GaCuPdIr (F$\bar{4}$3m), at 10 GPa by HSE12s → mean density of states in a window of roughly ±0.2 eV centred on E$_{F}$ 0.249 states/eV per atom, ⟨v$_{F}$⟩ 7.805 10⁵ m/s